Calculated properties

SevenNet-0 (machine-learned potential) predicts that a neutral missing K atom in KI (Fm-3m) (32-atom host supercell, K-rich regime) has a defect formation energy of 2.29 eV.

r2SCAN meta-GGA gives a Sc substitutional on vanadium in MoVS<sub>4</sub> (P-6m2) (1 of 4 replaced) (remark: doubtful: it includes the strain energy of another functional's geometry) a substitution energy E<sub>sub</sub> of 0.00 eV.

HSE06 hybrid DFT predicts that Pb<sub>3</sub>ZrTi<sub>2</sub>O<sub>9</sub> (Pm) has a calculated maximum bandgap in the neighbourhood of the Fermi energy of 3.301 eV and a calculated ε(lowest unoccupied) − ε(highest occupied) of 3.301 eV.

DFT (PBEsol) predicts that a (001) slab of monoclinic HfO<sub>2</sub> (10.6 Å thick film) (remark: doubtful: it includes the strain energy of another functional's geometry) has a surface energy γ of 1.66 J m-2.